Relaxed structures from a DFT study of a free-standing (110) film of 6 cation layers cut from tetragonal (P42/nmc) ZrO2; indexed on a 3.6 × 3.6 × 5.2 Å cell, with 1 × (O added as a peroxide) on each face per 26 Å² cell

They can include metastable forms, forms that only their symmetry keeps from distorting, and reference structures, such as a clean host or a free molecule. Many lattices were held, and may come from another functional. Learned potentials proposed many of the starting structures, and made any amorphous part.

A film (26 O and 12 Zr atoms), relaxed in r2SCAN+rVV10:
38
Lattice="5.0837 0 0 0 5.2038 0 0 0 29.5" pbc="T T F"
O 0.89 0.328 7.025
O 1.959 4.486 7.006
O 3.944 2.246 7.361
Zr 0.155 3.681 7.958
Zr 2.656 0.962 8.251
O 1.377 2.432 8.861
O 3.846 4.587 9.177
O 1.28 4.912 9.656
O 3.559 1.787 10.043
Zr 2.346 3.396 10.59
Zr 4.89 0.523 10.921
O 1.05 2.097 11.457
O 3.822 4.149 11.892
O 1.291 4.527 12.276
O 4.036 1.378 12.723
Zr 0.207 2.966 13.23
Zr 2.751 0.081 13.61
O 1.496 1.665 14.105
O 3.822 3.713 14.572
O 1.265 4.099 14.928
O 3.591 0.943 15.395
Zr 2.335 2.527 15.89
Zr 4.88 4.846 16.27
O 1.051 1.23 16.777
O 3.796 3.285 17.224
O 1.264 3.662 17.608
O 4.036 0.511 18.044
Zr 0.196 2.085 18.579
Zr 2.741 4.415 18.91
O 1.527 0.82 19.457
O 3.806 2.899 19.844
O 1.24 3.224 20.322
O 3.709 0.174 20.64
Zr 2.43 1.645 21.249
Zr 4.931 4.13 21.543
O 1.142 0.361 22.139
O 4.196 2.279 22.475
O 3.127 3.325 22.494
